DFT results

gallium aluminum nitride (GaAl₃N₄) (space group Cc) / r2SCAN / formation energy -1.44 eV/atom
PbSiGe2 (space group P3m1) / PET-OMAD-S (machine-learned potential) / formation energy 0.23 eV/atom